| Compound | Space group | Case | Theory | Remark | Result |
|---|---|---|---|---|---|
| orthorhombic Cu6InTi | Pmm2, #25 | SL with (m, n) = (1, 1) | TM | doubtful: it includes the strain energy of another functional's geometry | formation energy from the elements 0.0 eV per atom |
| orthorhombic Al4Ca2GeSn | Cmmm, #65 | - | PET-OMAD-S (machine-learned potential) | - | compression modulus 55 GPa |
| tetragonal CuFePd2 | P4/mmm, #123 | - | MACE-MPA-0 (machine-learned potential) | - | compression modulus 159 GPa |
| HfInN2 | P4/mmm | 1 + 1 superlattice | r2SCAN meta-GGA | - | formation energy from the elements -0.7 eV per atom |
| orthorhombic FeN2 | Pnnm, #58 | - | DFT-LDA | - | atomic volume 7 Å³/atom |
| Ag5Pd5Sn2 | Pmmm | 1 + 1 superlattice | DFT (PBEsol) | doubtful: two programs disagree under PBEsol | reflectance at 589 nm 66.94 %; extinction coefficient at 589 nm 3.822; n(193 nm) 1.354 |
| triclinic Ag2AlCl6FeI2 | P1, #1 | SL with (m, n) = (1, 1) | DD-RSH-CAM | - | net magnetization 0.4 μ_B/atom |
| tetragonal CoFe2Ni4Pd | P4/mmm, #123 | SL with (m, n) = (1, 1) | EAM (force field) | - | single-crystal elastic constant C44 96.38 GPa; νH 0.332; longitudinal sound speed in the polycrystalline material 5.012 km/s; transverse elastic wave velocity in the polycrystal 2.512 km/s; Debye temperature derived from elastic moduli 369.4 K |
| ClErH | - | sheet, two monolayers stacked with a 180° twist, chlorine above chlorine | rVV10 | - | net magnetization 0.9 μ_B/atom |
| rhombohedral AgCo6IrNb2Ta2 | R3m, #160 | SL with (m, n) = (1, 1) | BEEF-vdW | doubtful: it includes the strain energy of another functional's geometry | formation energy from the elements 0.0 eV per atom |
| tetragonal IrPbSn | P4/nmm, #129 | SL with (m, n) = (1, 1) | AM05 | - | density of states within about 0.4 eV of the Fermi energy 0.439 states/eV per atom |
| orthorhombic Al4Mn2NiPd | Pmmm, #47 | SL with (m, n) = (1, 1) | DFT (PBEsol) | - | formation energy from the elements -0.5 eV per atom |